Simulation summary

[HSE06] BaAgTeF (P4/nmm) (remark: or more): hole mass in HSE06, in the heaviest direction = 50 mₑ